I4/m Ba2CaWO6(101) on P63/mmc MoSe2(0001)
functional: r2SCAN+rVV10 with HSE06 band edges
valence offset (film less substrate): 0.489 eV
conduction offset (film less substrate): 3.33 eV

P42/nmc HfO2(100) on Fm-3m GeTe(110)
functional: r2SCAN+rVV10 with HSE06 band edges
valence offset (film less substrate): -3.82 eV
conduction offset (film less substrate): 2.20 eV

AgAlSe2(101)/ZnTe(110)
functional: r2SCAN+rVV10 with HSE06 band edges
valence offset (film less substrate): -0.841 eV
conduction offset (film less substrate): -0.562 eV

SiC(110) [F-43m]/c-BN(110)
functional: r2SCAN+rVV10 with HSE06 band edges
valence offset (film less substrate): 1.05 eV
conduction offset (film less substrate): -2.52 eV

ZnTe(100)/BaMg2P2(10-11)
functional: r2SCAN+rVV10 with HSE06 band edges
valence offset (film less substrate): 0.292 eV
conduction offset (film less substrate): 0.569 eV

RbTmS2(10-14)/ZnF2(101), lattice match 2
functional: r2SCAN+rVV10 with HSE06 band edges
remark: 4f levels left out
valence offset (film less substrate): 3.89 eV
conduction offset (film less substrate): 0.920 eV

CaHI(001)/WSe2(0001)
functional: r2SCAN+rVV10 with HSE06 band edges
valence offset (film less substrate): -1.51 eV
conduction offset (film less substrate): 0.990 eV

SnSe2(0001)/Ba3V2O8(0001)
functional: r2SCAN+rVV10 with HSE06 band edges
valence offset (film less substrate): -0.181 eV
conduction offset (film less substrate): -4.25 eV

InP(110)/monoclinic Ga2O3(100), lattice match 2
functional: r2SCAN+rVV10 with HSE06 band edges
valence offset (film less substrate): 2.28 eV
conduction offset (film less substrate): -0.501 eV

TmOI(001)/InP(100)
functional: r2SCAN+rVV10 with HSE06 band edges
remark: 4f levels left out
valence offset (film less substrate): -1.54 eV
conduction offset (film less substrate): 1.09 eV

BaCu2O2(001)/TiPtGe(100)
functional: r2SCAN+rVV10 with HSE06 band edges
valence offset (film less substrate): -2.10 eV
conduction offset (film less substrate): -1.02 eV

F-43m BAs(110) on R-3c Al2O3(01-12)
functional: r2SCAN+rVV10 with HSE06 band edges
valence offset (film less substrate): 4.72 eV
conduction offset (film less substrate): -1.72 eV

Fm-3m PbS(100) on Pnma MoO3(100)
functional: r2SCAN+rVV10 with HSE06 band edges
valence offset (film less substrate): 3.08 eV
conduction offset (film less substrate): 0.322 eV

P-3m1 CaMg2Sb2(0001) on F-43m GaAs(100), fit 4
functional: r2SCAN+rVV10 with HSE06 band edges
valence offset (film less substrate): -0.129 eV
conduction offset (film less substrate): -0.261 eV

La2Zr2O7(110)/CuAlTe2(110)
functional: r2SCAN+rVV10 with HSE06 band edges
valence offset (film less substrate): -2.40 eV
conduction offset (film less substrate): 1.04 eV

Li2Te(111)/SnO2(100), lattice match 2
functional: r2SCAN+rVV10 with HSE06 band edges
valence offset (film less substrate): 2.90 eV
conduction offset (film less substrate): 2.97 eV